DFT results

With RPBE//r²SCAN+rVV10, we obtain for the reaction GeH3SiH3(g) + H* → GeH3* + SiH4(g) (exchange with a surface group; the molecule's Ge atom gives one of its own H atoms to the leaving group, and takes the surface's) at a surface Ge atom next to Ge on H-saturated Si(001)-(2×1) surface (2.36 nm² cell) (remark: not checked against measurements) an E_ads before reaction (negative = bound) of 0.42 eV, an energy of reaction ΔEr (reactants and products both separated) of -0.22 eV, an energy of the adsorbed products relative to the separated reactants, prior to desorption of -0.11 eV and a ΔE for desorption of the volatile product of -0.11 eV.
Calculations on the aqueous cleavage of the Si-Ge bond of SiH2(GeH3)-GeH3 (a cluster model of SiGe) by water (helped by NH3) (3 further explicit waters, etchant at 1 mol/L, an alternative to the lowest path found, associative path) with r²SCAN-D4/SMD//B3LYP-D4 (remark: this method missed its lab check; rough, as a constrained structure stands in for a saddle; ωB97M-V's barriers for Ge and SiGe are far above those from measured etch rates) yield a Gibbs free energy barrier at 25 °C (largest rise from the reactants or any preceding minimum) of 74.4 kJ mol⁻¹.
With HSE06, we obtain for Sn migration by the vacancy mechanism in MgO [Fm-3m] (path: the lowest for long-range travel, on Mg's site, paired with a vacancy of Mg, charge 0) (remark: not checked against measurements) an Em of 3.10 eV, an activation volume for migration (positive when the barrier increases with pressure) of 1.9 Å^3, a minimum ∂Em/∂ε_biax over orientations, (001) plane, tensile strain positive of -151 meV/%, a biaxial strain sensitivity of the activation energy for migration, (001) plane, tension positive, signed maximum over orientations of 34 meV/%, a lower limit over orientations of the slope of hopping barrier versus tensile strain, uniaxial loading along [110] of -192 meV/% and a (∂Em/∂ε)_max over orientations, uniaxial stress along [110], tension positive of 48 meV/%.
Calculations on an O atom (bonded to 2 In and 1 Ga; 2.94 Å from the defect) at an O vacancy (charge 0; the missing O was bonded to 2 Ga and 1 Zn; nearest metals Zn at 1.3 Å, Ga at 1.6 Å, Ga at 1.7 Å, Ga at 3.5 Å and In at 3.8 Å) in InGaZnO4 (amorphous, low density, 4.75 g/cm³) with HSE06 on r²SCAN geometries (remark: such values missed their lab check; a learned potential made the glass) yield a ¹⁷O NMR quadrupolar coupling parameter C_Q of 5.03 MHz.
With RPBE//rev-vdW-DF2, we obtain for SiCl4* → SiCl3* + Cl* on Mo(321) (remark: further bonds break past the saddle; the reactant is unbound in this method, so this means little) an activation energy (Ea) relative to the adsorbed reactant state of 0.13 eV.
With transition-state theory on rev-vdW-DF2//r²SCAN+rVV10, we obtain for the reaction O-[C6H11]* + MoO2Cl2 → O-MoOCl2(O[C6H11])* at a full inhibitor layer of 3-hexyne (bound by hexyne + H* → C6H11*; 2.7 per nm²) on Mo native oxide, modeled as a-MoO3 with 4.1 OH/nm² (1.46 nm² cell, gas at 10 Pa) (remark: not checked against measurements; one patch of a glass that a learned potential made; the product can fall back, so it assumes a further step that takes 1 s; with estimated vibrations) a log10 of the net rate per site in s⁻¹ at 250 °C, for this reaction in the absence of competing ones of -8.9, a log10 of the net rate per site in s⁻¹ at 400 °C, for this reaction in the absence of competing ones of -9.6 and a log10 of the net rate per site in s⁻¹ at 550 °C, for this reaction in the absence of competing ones of -10.4.
With rev-vdW-DF2//r²SCAN+rVV10, we obtain for the etch step *Al + *NH2 + HF(g) + HF(g) → *Al-F + HF(g) + NH3(g) (HF turning NH2 into NH3, with a second HF as the proton's relay) on (0001)-oriented AlN whose top aluminum layer is 75% NH2-capped and 25% NH3-capped (1.00 nm² cell) (remark: not checked against measurements; a higher saddle may lie on the way; the polar slab has an unscreened field; the saddle covers only a later part of the step; the saddle covers only part of the step) a transition-state energy relative to the adsorbed products of 0.63 eV.
With transition-state theory on optB88-vdW//r²SCAN+rVV10, we obtain for the reaction HfI4 → HfI3* + I* at a full inhibitor layer of trimethoxy(propyl)silane (bound by Si(nPr)(OMe)3 → SiC5H13O2* + CH2O* + ½ H2; 2.0 per nm²), less one molecule per cell, on bare (110) face of tungsten (1.48 nm² cell, gas at 10 Pa) (remark: not checked against measurements; its electronic state is in doubt; the product can fall back, so it assumes a further step that takes 1 s; the reference layer relaxed to a lower form; with estimated vibrations) a log10 of the net rate per site in s⁻¹ at 150 °C, for this reaction in the absence of competing ones of -3.0, a log10 of the net rate per site in s⁻¹ at 250 °C, for this reaction in the absence of competing ones of -2.3 and a log10 of the net rate per site in s⁻¹ at 350 °C, for this reaction in the absence of competing ones of -1.8.
With r2SCAN, we obtain for one fluorine atom introduced into the amorphous Ta4N5 structure (mean over cells, without zero-point energy) (remark: not checked against measurements; an unconverged hop may be higher; for H in metallic glasses such barriers are mostly above the measured ones; a learned potential made the glass) an activation energy for permeation per atom relative to F2 gas of -1.36 eV.
Calculations on COOH* → CO2* + H* on Rh(211) with r²SCAN+rVV10//rev-vdW-DF2 (remark: not checked against measurements; the slab's lower magnetic state isn't used) yield a reaction energy E_rxn, non-interacting separate adsorbates of -0.45 eV.
Calculations on the aqueous cleavage of the Si-O bond of Si(OH)3-OSi(OH)3 (a cluster model of SiO2) by acid hydrolysis with H3O⁺ (no further explicit waters, etchant at 1 mol/L, associative path) with DLPNO-CCSD(T)/CBS//B3LYP-D4 plus ωB97M-V/SMD solvation (remark: this method missed its lab check; the change with temperature is unreliable; with so few waters the separated reactants lie too high, so the etchant seems too reactive) yield a per-bond log10 TST rate (rate in s⁻¹) for 1 M etchant at T = 80 °C of -0.6 and a per-bond log10 TST rate (rate in s⁻¹) for 1 M etchant at T = 160 °C of 1.8.
Calculations on pyridine adsorbed on a-WO3 with 4.1 OH/nm² (W native oxide model) (1.46 nm² cell) with transition-state theory on HSE06-D3(BJ)//r²SCAN+rVV10 (remark: not checked against measurements; one patch of a glass that a learned potential made) yield a molecular desorption activation energy from the local Arrhenius slope at 250 °C of 1.08 eV, a log10 of the rate coefficient for molecular desorption in s⁻¹ at 150 °C of 4.4, a log10 of the rate coefficient for molecular desorption in s⁻¹ at 250 °C of 6.9, a log10 of the rate coefficient for molecular desorption in s⁻¹ at 350 °C of 8.5 and a log10 of the rate coefficient for molecular desorption in s⁻¹ at 450 °C of 9.7.
Calculations on the reaction NH3* + Cl* → NH2* + HCl* on Al-terminated θ-CuAl2(001) with rev-vdW-DF2 yield a nitrogen-hydrogen distance in the activated complex (bond being broken) of 1.85 Å, a r(H···Cl) of the newly forming bond in the transition structure of 1.34 Å, a magnitude of the TS imaginary frequency with the slab atoms held fixed of 107 cm^-1, a net QTAIM charge on the adsorbate in the transition state of -0.89 e and a ΔE_ZPE‡ for the forward reaction of -0.14 eV.
With LDA, we obtain for antipolar orthorhombic (Pbca) HfO2 with Lu on 6.25% of the cation sites and compensating vacancies on 1.56% of the O sites (stress-free, one quasi-random Hf30Lu2O63 cell) (remark: not checked against measurements) an energy referenced to the polar Pca21 structure of -14.3 meV per formula unit.
With r²SCAN + transition-state theory, we obtain for interstitial H2 in a-InGaZnO with In:Ga:Zn = 5:1:6 (mean over sites beside voids) (remark: a learned potential made the glass; not checked against measurements) a log10 k, k in s⁻¹, for the lowest-barrier conversion H2 → one H on metal + one hydroxyl, charge state 0, 100 °C of 7.7, a log10 k, k in s⁻¹, for the lowest-barrier conversion H2 → one H on metal + one hydroxyl, charge state 0, 250 °C of 8.9 and a log10 k, k in s⁻¹, for the lowest-barrier conversion H2 → one H on metal + one hydroxyl, charge state 0, 400 °C of 9.6.
Calculations on the gas-phase CrO2Cl2 + AlH3 ligand-exchange product complex before dissociation into CrH(O)2Cl and AlH2Cl (singlet) with r²SCAN-D4//ωB97X-D3(BJ) (remark: not checked against measurements) yield a ΔH(298 K) relative to separated reactants of -192.0 kJ mol⁻¹.
Calculations on the reaction Si3H8(g) → Si2H5* + SiH3* (dissociative adsorption) at two bonded surface atoms (bare Si and bare Si) on otherwise H-covered Si(110) (1.25 nm² cell) with r²SCAN+rVV10 yield a newly formed Si–Si bond length in the product (shorter of two) of 2.35 Å and a final-state Si–Si bond length for the longer of the two newly formed bonds of 2.36 Å.
Calculations on a Cr_i center in rhombohedral germanium telluride with r²SCAN+rVV10 with HSE06 band edges (remark: a lower state may be missing; spin-orbit coupling matters here, and is left out; less sure for a partly filled d or f shell; a charge may not be stable; this method missed its lab check) yield a trap level Et − Ev (2+/+) of 0.09 eV and a trap depth Ec − Et (2+/+) of 0.63 eV.
Calculations on the reaction Ru(tmm)(CO)3 → Ru(tmm)(CO)2* + CO* (Ru(tmm)(CO)3 = tricarbonyl(trimethylenemethane)ruthenium) at a full inhibitor layer of 1,2,4-triazole (bound by triazole → C2H3N3*; 3.8 per nm²), less one molecule per cell, on bare (0001) face of ruthenium (1.57 nm² cell) with r²SCAN+rVV10 (remark: the inhibitors move aside, over an unknown barrier) yield a Bader partial charge on the reacting C atom in the transition-state structure of 0.73 e.
Calculations on an adlayer of acac on Si-terminated CoSi2(111) (1.12 nm² cell, acac: acetylacetonate) with optB88-vdW//rev-vdW-DF2 (remark: not checked against measurements; the surface itself rearranges; the thin slab's top layer has slid) yield an average formation energy ΔE_form per adsorbed species at 4.5 adsorbates/nm², with gaseous CH4, H2O and H2 as references of 4.57 eV and an average formation energy ΔE_form per adsorbed species at 5.4 adsorbates/nm², with gaseous CH4, H2O and H2 as references of 4.82 eV.
With HSE06, we obtain for wurtzite Al0.67Sc0.33N with La on 16.7% of the cation sites (stress-free, one quasi-random Al24Sc16La8N48 cell) (remark: the same calculation in r2SCAN+rVV10 missed its lab check) a basal-plane high-frequency permittivity ε∞,11, 3 ∥ c of 5.41 and an extraordinary component of the high-frequency dielectric tensor, E ∥ c of 5.52.
With PBEsol ΔSCF on r²SCAN+rVV10 geometries, we obtain for an O atom (bonded to 3 Pt of the surface) of the adsorbed product of the step RuO4 → RuO3* + O* on adsorbate-free Pt (111) facet (coverage 0.94 per nm²) (remark: its lab check passed, but had no case like this; the program warned about the relaxation's electronic state; the product may have lower forms) a BE(O 1s) relative to the Fermi edge with single-line experimental calibration of 530.28 eV.
Calculations on the gas-phase addition MoO2Br2 + CH4 → Mo(CH3O)(OH)Br2 with CCSD(T)//ωB97X-D3(BJ) (remark: not checked against measurements) yield a H(products) − H(reactants) at 298 K of 142.2 kJ mol⁻¹.
Calculations on CH3F adsorbed on CoSi(100) exposing both Co and Si atoms with rev-vdW-DF2 (remark: this method missed its lab check) yield a surface binding energy of the adsorbate, Eb (negative if bound) of -0.36 eV and a formation energy relative to CH4(g), HF(g) and H2(g) of 0.76 eV.
Calculations on gaseous LaCp3 (name: tris(cyclopentadienyl)lanthanum) with ωB97M-V without VV10//ωB97X-D3(BJ) (remark: not checked against measurements) yield an average static electronic dipole polarizability of 29.3 Å^3.
With r2SCAN, we obtain for a Si_In center in bixbyite indium oxide (charge +1, S6 symmetry, local vibrational mode: the highest of 3 found about its light atoms, mostly of atoms other than the defect's Si) (remark: its lab check passed, but had no case like this; further local modes may be missing) a harm. freq. of 666 cm^-1.
Calculations on adsorbed atomic H on Ni/Si-terminated, (111)-oriented NiSi predosed with Si to a coverage of 10.4 × 10¹⁴ adatoms/cm² (1.16 nm² cell) with rev-vdW-DF2 yield a d_min(H–Si), adsorbate H to surface Si of 1.50 Å.
With B2GP-PLYP-D3(BJ)//ωB97X-D3(BJ), we obtain for gaseous ZrMeF2 (name: difluoro(methyl)zirconium) (remark: not checked against measurements) a first vertical ionization energy of 7.60 eV, an AIE of 7.29 eV, a vertical EA of 0.75 eV, an EA_adiab of 0.83 eV and an anion vertical detachment energy of 0.85 eV.
Calculations on polar orthorhombic (Pca21) Hf0.5Zr0.5O2 with Sn on 18.8% of the cation sites (stress-free, one quasi-random Hf13Zr13Sn6O64 cell) with PBEsol (remark: not checked against measurements) yield an a-axis lattice parameter of 5.272 Å, a lattice constant b of 5.028 Å and a lattice parameter c of 5.070 Å.
With RPBE on r²SCAN geometries, we obtain for interstitial W diffusion in Ta4N3 (tantalum nitride) [No. 139] (an ordered alloy) (remark: not checked against measurements) an in-plane migration barrier, (001) plane of 2.24 eV, a migration barrier in all three dimensions of 2.46 eV and a dissolution energy of W at the rate-limiting saddle point (reference: bulk tungsten) of 10.97 eV.
Calculations on As_Ga at the (110) APB in GaAs (gallium arsenide) [No. 216] (after sliding sideways from the ideal structure, charge 0) with r²SCAN (VASP) (remark: not checked against measurements; the reference site may not be converged) yield a ΔE_seg (site adjacent to the fault plane, nearest position, negative = segregation favored) of -0.335 eV.
With B2GP-PLYP-D3(BJ)//ωB97X-D3(BJ), we obtain for the gas-phase dissociative ionization e⁻ + ZrCl2(NEtMe) → ZrCl2⁺ + NEtMe + 2 e⁻ (remark: not checked against measurements) a minimum energy thermochemically required for the reaction at 0 K of 11.45 eV.